Computed values

a C dangling bond (backed by three Si) with added F near the interface of Al2O3 on 4H-SiC(0001) (1.1 Å into the 4H-SiC from interface 2, the C face, (000-1), of 4H-SiC against Al2O3) was studied in DFT-r2SCAN (remark: one site in one model; the site was built around H, so may be tight; a lower structure may be missing; the passivant also bonds to other atoms; not checked against measurements), where its binding energy (positive if bound) relative to interstitial F 4.8 Å into the 4H-SiC (Fermi level at the VBM of 4H-SiC) equals 3.61 eV.